First-principles data

Ba2Ag2Se3 (space group C2/m) / r2SCAN+D3(BJ)-ATM / conduction-band effective mass: 0.22 m_0
Mo3S2Se4 (space group P-3m1) / rVV10 / cell volume per atom: 20 Å^3/atom
MgLa2SiO6 (space group R-3), on the lattice of MgY2SiO6 / r2SCAN50+SOC / computed VBM–CBM gap: 8.6 eV
La3LuO6 (space group P3m1), +2.4% axial strain in the [0001] direction / PBEsol / lowest optical-branch frequency at the BZ center (negative for an imaginary mode): 54.35 1/cm / mean clamped-ion dielectric constant: 4.817 / n_∞ (orientational average): 2.195 / optical anisotropy Δn (n_e − n_o): -0.038